{"compound": "Cd2ZnSe3", "space_group": "Imm2", "method": "DFT-PBE", "energy of formation [eV per atom]": -0.65}